Simulation summary

r²SCAN predicts that V_O–F complex near the a-SiO2/a-InGaZnO4 interface (depth in a-SiO2 = 0.1 Å, relative to interface 2) (remark: one site in one model; shallow levels aren't counted) has a lowest-formation-energy charge state across the whole amorphous InGaZnO4 band gap of 1 e.